First-principles data

1. orthorhombic Y₅Ni₂Te (No. 69), substitutional selenium impurity at the tellurium site, substitution level 1/4: r2SCAN meta-GGA substitution energy -0.33 eV
2. monoclinic Sc₂O₃, substitutional cadmium impurity at the scandium site (site 2 of 3), substitution level 1/18: r2SCAN meta-GGA total spin moment per cell 0.988 μB, maximum local spin moment 0.222 μB
3. Gd2OS2 (P21/c): HSE06 hybrid DFT theoretical band gap E_g 3.19 eV
4. NiCu15 (P-6m2): r2SCAN+rVV10 DOS within ~0.4 eV of E_F 0.350 states/eV per atom
5. In5Ga3P6As2 (Pm), neutral P vacancy (site 5 of 6), 32-atom cell, from the pure elements: r2SCAN meta-GGA (remark: doubtful) formation energy E_f 2.64 eV
6. orthorhombic Pd₄Ag (No. 71), (001)-oriented surface, film 20.8 angstroms in thickness: N12 DOS within ~0.2 eV of E_F 1.763 states/eV per atom
7. tetragonal Hf₂PdGe₂ (No. 127), substitutional indium impurity at the germanium site, substitution level 1/12: r2SCAN meta-GGA substitution energy 1.43 eV
8. WRh2Co (Amm2): DFT (PBEsol) DOS within ~0.4 eV of E_F 0.724 states/eV per atom, spin polarisation in the vicinity of the Fermi level -3.30 %, maximum local spin moment 0.659 μB
9. BaIrAs2 (Cmcm), (001) surface, 11.3 Å film: HSE06 hybrid DFT (remark: doubtful: it includes the strain energy of another functional's geometry) surface energy 0.70 J/m2
10. tetragonal BaTeSe₂ (No. 99): SevenNet-0 (machine-learned potential) E_form -1.11 eV per atom
11. monoclinic Hf₃S₂SeTe₃ (No. 8), neutral missing tellurium atom (site 3 of 3), calculated in a cell of 27 atoms: HSE06+D3(BJ) DOS within ~0.4 eV of E_F 0.291 states/eV per atom
12. Mn3WO6 (R3): evGW@r2SCAN theoretical maximum bandgap in the neighbourhood of the Fermi energy 4.053 eV, theoretical ε(lowest unoccupied) − ε(highest occupied) 4.053 eV
13. L12 TaIr3 (Pm-3m), Cd substituting for Ta, 1 in 8: PET-OMAD-S (machine-learned potential) substitution energy 3.13 eV
14. TiBiSe2 (P-6m2), (11-20) surface, 5.2 Å film: DFT (PBEsol) E_vac − E_F 4.38 eV
15. orthorhombic IrIn₃ (No. 62), (010)-oriented surface, film 8.3 angstroms in thickness: DFT (PBEsol) surface energy 1.00 J/m2
16. orthorhombic In₃BiS₂SeTe₃ (No. 44): DFT (PBEsol) volume per atom 26.6 Å³/atom
17. triclinic La₆GeAs₃S₂ (No. 2), neutral missing arsenic atom (site 1 of 2), pure-element reservoirs, 36-atom supercell: DFT (PBEsol) formation energy E_f 3.41 eV
18. NbWPd2Si2 (P21/m), (010) surface, 5.5 Å film: r2SCAN meta-GGA DOS within ~0.2 eV of E_F 0.689 states/eV per atom
19. orthorhombic ScRh₆Ga₅ (No. 65), (010)-oriented surface, film 12.8 angstroms in thickness: DFT (PBEsol) DOS within ~0.2 eV of E_F 0.381 states/eV per atom
20. cubic Ni₃Ag₅Au₄In₄ (No. 215): v2-sregTM (remark: doubtful) n at 193 nm 1.209, imaginary refractive index (193 nm) 1.586
21. tetragonal SrAgGa₆ (No. 123): rMS-RPBEl volume per atom 20.5 Å³/atom
22. tetragonal SrHfO3 (I4/mcm), Br substituting for O (6-fold site), 1 in 18: TM (remark: doubtful: it includes the strain energy of another functional's geometry) substitution energy 6.92 eV
23. HfSn3S6Se2 (Pm): HSE06+D3(BJ) theoretical maximum bandgap in the neighbourhood of the Fermi energy 0.503 eV, theoretical ε(lowest unoccupied) − ε(highest occupied) 0.503 eV
24. orthorhombic YScO₃ (No. 62): HSE12 theoretical minimum direct energy gap 6.940 eV